WC predicts that the (10-10) Cu3Al surface (P63/mmc) (8.9 Å thin film) (remark: doubtful: it includes the strain energy of another functional's geometry) has a surface energy γ of 1.5 J/m2. r²SCAN predicts that the (10-10) Zr3IrNi2Zn3 surface (P-62m) (18.3 Å thin film) has a WF of 3.8 eV. HSE06 predicts that Mo substituting for Bi (6-fold site) in BiNbO4 (P-1) (1 in 4) has a substitutional energy of -0.3 eV. HSE06+D3(BJ) gives a nanosheet of NbWMoSe6 (Cm) (1L) a calculated band gap of 0.0 eV.